PBEsol on HSE06 geometries gives a vacancy of Si next to interstitial H in Si2N2O (space group Cmc21) (charge -2, spin 1/2, about C1 symmetry, nucleus: N with 3 Si at 1.72 to 1.75 Å, 2.65 Å from the atom with the most spin) a ¹⁴N isotropic hyperfine coupling constant of 7.14 MHz, a ¹⁴N anisotropic hyperfine constant b (A∥ = a + 2b) of 5.14 MHz, a ¹⁴N quadrupole coupling constant e²qQ/h of -1.64 MHz and a local spin population from Voronoi analysis of 0.097 electrons.
PBEsol on HSE06 geometries gives titanium on the silicon site complexed with the hydrogen interstitial (Ti_Si–H_i) in beta-trisilicon tetranitride (charge 0, spin 1/2, about Cs symmetry, nucleus: N with 2 Si at 1.67 Å and 1 Ti at 1.91 Å, 1.91 Å from the atom with the most spin) a ¹⁴N isotropic hyperfine coupling constant of -4.54 MHz, a ¹⁴N anisotropic hyperfine constant b (A∥ = a + 2b) of 1.13 MHz, a ¹⁴N quadrupole coupling constant e²qQ/h of 1.02 MHz and a local spin population from Voronoi analysis of 0.025 electrons.
r2SCAN on HSE06 geometries predicts that germanium on the gallium site complexed with a gallium vacancy (GeGa–VGa) in hexagonal gallium mononitride (charge 0, spin 1, about C1 symmetry, nucleus: N with 3 Ga at 1.92 to 1.93 Å, with the most spin) (remark: in a test radical the isotropic part was over 25% off the all-electron value) has a ¹⁴N isotropic hyperfine coupling constant of 29.6 MHz and a ¹⁴N anisotropic hyperfine constant b (A∥ = a + 2b) of 18.3 MHz.
DD-PBE0 on HSE06 geometries predicts that a nitrogen interstitial (N_i) in wurtzite aluminium nitride (space group P63mc) (charge +2, spin 1/2, about C1 symmetry, nucleus: N with 1 N at 1.19 Å and 1 Al at 1.93 Å, part of the defect and with the most spin) has a ¹⁴N isotropic hyperfine coupling constant of 20.0 MHz, a ¹⁴N anisotropic hyperfine constant b (A∥ = a + 2b) of 32.3 MHz, a ¹⁴N quadrupole coupling constant e²qQ/h of 4.42 MHz and a local spin population from Voronoi analysis of 0.571 electrons.